## Ag2ZnCoS3 (silver zinc cobalt sulfide) in P1
r2SCAN+rVV10 results
remark: the magnetic order is undecided
largest atomic moment: 1.14 μB
magnetisation: 0.09 T
size of the spin polarisation at Fermi level: 49 %
lead of parallel spins over the best other order: 0.0 meV per magnetic atom

## TiGe2N4 in Imma
r2SCAN results
mass that the first step takes up as O2: 12.8 %